AgGaO2 (No. 160) / r2SCAN / avg. Bader vol. (Ag) 16.8 Å3 / avg. Bader vol. (Ga) 6.9 Å3 / avg. Bader vol. (O) 11.3 Å3
Rb2SrCu3F12 (C2/m) / r2SCAN / avg. Bader vol. (Rb) 27.1 Å3 / avg. Bader vol. (Sr) 16.5 Å3 / avg. Bader vol. (Cu) 7.4 Å3 / avg. Bader vol. (F) 14.5 Å3